{"formula": "hexagonal intermetallic Cu3In", "sg": "P6_3/mmc, #194", "xc": "HSE", "DOS within ~0.2 eV of E_F [states/eV per atom]": 0.233}
{"formula": "cubic intermetallic PtPdCu2", "sg": "Fm-3m, #225", "case": "(110) surface, film 6.3 angstroms in thickness", "xc": "GGA-PBEsol", "remark": "doubtful", "DOS within ~0.2 eV of E_F [states/eV per atom]": 1.349}
{"formula": "tetragonal magnesium tin phosphide MgSnP", "sg": "P4/nmm, #129", "case": "(100) surface, film 8.8 angstroms in thickness", "xc": "LDA", "remark": "doubtful", "DOS within ~0.2 eV of E_F [states/eV per atom]": 0.299}
{"formula": "VCrMnSi", "sg": "F-43m", "xc": "LDA", "DOS within ~0.2 eV of E_F [states/eV per atom]": 1.000, "average Fermi velocity [10⁵ m/s]": 2.223, "degree of spin polarisation around E_F [%]": -30.97, "largest local spin magnetic moment μ_spin [Bohr magnetons]": 1.013}
{"formula": "tetragonal intermetallic Y2HfRh2", "sg": "P4/mbm, #127", "xc": "vdW-DF-cx", "DOS within ~0.2 eV of E_F [states/eV per atom]": 0.737}
{"formula": "tetragonal intermetallic NbRuCu", "sg": "I4mm, #107", "case": "(110) surface, film 9.1 angstroms in thickness", "xc": "BEEF-vdW", "DOS within ~0.2 eV of E_F [states/eV per atom]": 0.751}
{"formula": "tetragonal intermetallic Zr4NiCu", "sg": "I422, #97", "case": "(100) surface, film 13.1 angstroms in thickness", "xc": "HISS", "DOS within ~0.2 eV of E_F [states/eV per atom]": 0.793}
{"formula": "intermetallic MgPd2Cu", "case": "slab model of the (110) surface, about 11 Å thick, with gold in place of the outermost copper", "xc": "OFR2", "DOS within ~0.2 eV of E_F [states/eV per atom]": 0.251}
{"formula": "Ti2CoAl", "sg": "R3m", "case": "(11-20) surface, 8.5 Å film", "xc": "GGA-PBEsol", "DOS within ~0.2 eV of E_F [states/eV per atom]": 1.109, "degree of spin polarisation around E_F [%]": 0.43, "largest local spin magnetic moment μ_spin [Bohr magnetons]": 0.572}
{"formula": "cubic iron silicide FeSi", "sg": "Pm-3m, #221", "case": "(110) surface, film 5.8 angstroms in thickness", "xc": "WC", "DOS within ~0.2 eV of E_F [states/eV per atom]": 0.903}
{"formula": "intermetallic Ni2InSn2", "case": "slab model of the (100) surface, film thickness ca. 9 Å, Miller indices {100} in the underlying tetragonal lattice, Bi substitution at the outermost Sn positions", "xc": "HSE", "remark": "doubtful", "DOS within ~0.2 eV of E_F [states/eV per atom]": 0.382}
{"formula": "LaAuInGa2", "case": "(100) film, about 9 Å thick ({100} on the underlying tetragonal axes), with Sn for the outermost Ga", "xc": "GGA-PBEsol", "DOS within ~0.2 eV of E_F [states/eV per atom]": 0.416}
{"formula": "tetragonal zirconium titanium germanide ZrTiGe", "sg": "I4/mmm, #139", "case": "(001) surface, film 22.3 angstroms in thickness", "xc": "GGA-PBEsol", "DOS within ~0.2 eV of E_F [states/eV per atom]": 1.049}
{"formula": "orthorhombic intermetallic TiV3", "sg": "Cmcm, #63", "case": "(001) surface, film 10.5 angstroms in thickness", "xc": "GGA-PBEsol", "DOS within ~0.2 eV of E_F [states/eV per atom]": 1.608}
{"formula": "cubic intermetallic LaYAgCu", "sg": "F-43m, #216", "case": "(110) surface, film 12.7 angstroms in thickness", "xc": "MS-PBEl", "DOS within ~0.2 eV of E_F [states/eV per atom]": 0.878}
{"formula": "tetragonal intermetallic Zr2Sn", "sg": "I4/mcm, #140", "case": "(101) surface, film 10.9 angstroms in thickness", "xc": "GGA-PBEsol", "DOS within ~0.2 eV of E_F [states/eV per atom]": 0.863}